Simulation summary

formula & space group & method & K$_{0}$ [GPa] \\
\hline
CoCu2 & P-62m & PET-OMat-S (machine-learned potential) & 154 \\